formula  symmetry  case  method  electron work function [eV]
MgNbPd6  P4/mmm, no. 123  (101) slab, top layer half a layer of MgPd, then 2 Pd  DFT (r2SCAN)  4.18